DFT results

DFT-PBEsol gives the (001) surface of Pd3Ag2S in P4132 (7.2 Å film) a DOS near EF (about ±0.2 eV) of 0.551 states/eV per atom.